Crystal; System; Method; Remark; Result
fluorinated α-Al2O3(0001) with 10.2×10¹⁴ F/cm²; top Al atom (originally bonded to 3 F and 3 O) carrying 3 HCOO (the surface has 3 F fewer), reconstructed surface, 1.37 nm² cell; r2SCAN+rVV10; "the starting site has a lower form; the surface has many rebuilt forms, and lower ones may exist"; "QTAIM charge of the Al atom 2.60 e; total ligand charge by Bader partitioning -2.60 e; displacement of the Al atom away from the surface -0.04 Å; shortest bond distance from the Al atom to the surface 1.87 Å; number of bonds still linking the Al atom to the surface 3"
amorphous form of AlF3; top Al atom (originally bonded to 5 F) carrying 1 Cl (the surface has 1 F fewer), 1.39 nm² supercell; r2SCAN+rVV10; one site of one small amorphous model; "QTAIM charge of the Al atom 2.61 e; displacement of the Al atom away from the surface 0.02 Å; shortest bond distance from the Al atom to the surface 1.80 Å; number of bonds still linking the Al atom to the surface 4"
Al on Ti's site in a stack of amorphous HfO2 between TiN(001) electrodes with 5.2 more O per nm²; 0.9 Å from the electrode's outer plane at interface 1, at a site bonded to 5 N + 1 O, 8.6×10¹³ per cm²; PBEsol; "one site in one model; the defect moves or rebonds away from this site; includes another atom's leaving its site"; aluminum Bader charge 2.48 e
amorphous AlOF; top Al atom (originally bonded to 4 F and 2 O) carrying 3 I (the surface has 3 F fewer), in a rebuilt form of the surface, 1.39 nm² cell; r2SCAN+rVV10; "a state may be metastable; one site of one small amorphous model"; "QTAIM charge of the Al atom 2.48 e; total ligand charge by Bader partitioning -2.19 e; displacement of the Al atom away from the surface -0.07 Å; shortest bond distance from the Al atom to the surface 1.79 Å; number of bonds still linking the Al atom to the surface 3"